First-principles data

We ran rev-vdW-DF2 on Al(Me-amd)(C2H5)2 adsorbed on Al-terminated θ-CuAl2(001) (Me-amd: N,N'-dimethylacetamidinate) (remark: this method missed its lab check on binding energies) and found that its harmonic ΔG_ads at 200 °C, 10 Pa is -0.04 eV, its harmonic ΔG_ads at 300 °C, 10 Pa is 0.32 eV and its harmonic ΔG_ads at 400 °C, 10 Pa is 0.68 eV.
We ran PBEsol ΔSCF on r2SCAN+rVV10 geometries on a surface Ti atom (bonded to 8 Si, and to I of the adsorbate; 0.1 Å above the adsorbate-free surface's top heavy atom; one of 2 alike) beside intact adsorbed HfI4 on bare, unpassivated (001) surface of the C54 polymorph of TiSi2 (surface concentration Γ = 0.64 nm⁻²) (remark: its lab check passed, but had no case like this; the thin slab distorts; the surface is metastable, as it has a lower form; its calibration, in a metal, may not carry over) and found that its Fermi-referenced Ti 2p3/2 XPS binding energy calibrated to a single measured peak is 453.92 eV.
When cobalt at the hafnium position (Co_{Hf}) in ordered Hf0.5Zr0.5O2 (No. 7) (spin-polarized, total moment 4 μB at charge state -1 and 3 μB at charge state -2) is calculated with DD-r2SCAN (remark: such values missed their lab check), the PL FWHM (0 K, electron capture, initial charge -1) is 0.58 eV.
We ran r2SCAN on interstitial-type H defect near the interface of a monoclinic ZrO2(001) layer on non-crystalline SiO2 (z = 0.9 Å into a-SiO2 (z = 0 at interface 1), nearest bonded atoms 1 O at q = +1 and 1 Si at q = -1) (remark: one site in one model; one charge is only metastable; the H stays a proton, with its electrons on the stack's own atoms; its depth differs with its charge; the same calculation in HSE06 missed its lab check) and found that its ε(+1/0) − E_VBM (monoclinic ZrO2) is 4.61 eV.